Calculated properties

[r²SCAN-D4//PBE0-D3(BJ)] gas-phase reaction SiCl3(OiPr) → SiCl2(OiPr) + Cl: enthalpy of bond dissociation at 298 K = 456.4 kJ/mol
[r²SCAN+rVV10] polar o-phase (Pca21) HfO2 (101) film with 8 layers of metal ions and vacuum on both sides, polar axis c, with 3 × (O added as a peroxide) on each face per 36 Å² cell (remark: not checked against measurements; only metastable; rough): triplet energy relative to the singlet = 3.3 eV